First-principles data

| crystal | space group | method | near-Fermi-level density of states (DOS, window half-width ≈ 0.4 eV) [states/eV per atom] |
|---|---|---|---|
| tetragonal PdCoSi4 | P4/mmm, tetragonal | GGA-PBEsol | 0.242 |